{"compound": "ordered NaBr₀.₂I₀.₈", "space_group": "I4/mmm", "method": "PET-MAD-S 1.6 (machine-learned potential)", "formation energy from the elements [eV/atom]": -1.7}
{"compound": "Al₃CuMoNb", "space_group": "P6₃mc", "method": "revTPSS", "remark": "doubtful: it includes the strain energy of another functional's geometry", "formation energy from the elements [eV/atom]": -0.3}
{"compound": "VTiHf₂Te₈", "space_group": "C2/m", "method": "r2SCAN+D3(BJ)", "formation energy from the elements [eV/atom]": -0.8}
{"compound": "ordered GeTe₀.₅S₀.₅Se", "space_group": "P2₁", "method": "PET-MAD-S 1.6+D3(BJ) (machine-learned potential)", "formation energy from the elements [eV/atom]": -0.3}